Computed values

| crystal | space group | system | method | remark | result |
|---|---|---|---|---|---|
| m-HfO2 | - | Co substituting for Hf (CoHf), charge +1, spin 1, about C1 symmetry, nucleus: O with 3 Hf at 2.04 to 2.17 Å, 4.01 Å from the atom with the most spin | r2SCAN on HSE06 geometries | a lower, rearranged state exists; the ground state is unsure | ¹⁷O quadrupole coupling constant 1.14 MHz; site spin magnetisation (Voronoi-cell integration) 0.055 electrons |
| TiSi2 | Cmcm | O migration by the interstitial mechanism, in the fastest direction, along [001], under 1 bar of O2, as if the solution stayed dilute and no compound formed | r2SCAN + harmonic transition-state theory | not checked against measurements; reaching this path from the most stable site may cost more; beyond the dilute limit, so only a formal value | log10 permeability in atoms/(m·s) at 100 °C 17.0; log10 permeability in atoms/(m·s) at 400 °C 17.2; log10 permeability in atoms/(m·s) at 800 °C 17.4 |